Calculated properties

| Compound | Case | Theory | Remark | Result |
|---|---|---|---|---|
| WF₆ precursor or reactant on an unpassivated β-Mo₂N(001) surface | molecular adsorption, coverage 0.69 nm⁻² | r²SCAN+rVV10 | the surface is metastable, as it has a lower form | minimum W-Mo distance between adsorbate W and surface Mo 2.62 Å; minimum F-Mo distance between adsorbate F and surface Mo 2.10 Å; minimum W-N distance between adsorbate W and surface N 2.10 Å; largest-magnitude change in W-F bond length on adsorption (signed) 0.299 Å |
| WF6 adsorbed on bare Mo(110) | coverage 0.89 per nm², intact | r²SCAN+rVV10 | partly dissociated, with a bond stretched by over 18%; at best metastable, as a reacted form is lower in r2SCAN+rVV10 | minimum W-Mo distance between adsorbate W and surface Mo 2.49 Å; minimum F-Mo distance between adsorbate F and surface Mo 2.18 Å; largest-magnitude change in W-F bond length on adsorption (signed) 0.407 Å |